When the reaction ZnEt* → Zn* + Et* (further dissociation; following ZnEt2 → ZnEt* + Et*; the grafted Zn is bonded to three Ru of the surface) on pristine Ru(0001) surface (1.01 nm² cell) is calculated with RPBE//r2SCAN+rVV10 (remark: not checked against measurements), the energy of the products relative to the reactants is 0.57 eV and the reaction energy for forming the product at the most favourable site found is 0.32 eV.